Calculated properties

1. HfZr3N4 in P4/mmm: LDA (remark: doubtful: it includes the strain energy of another functional's geometry) ΔEf -2.16 eV per atom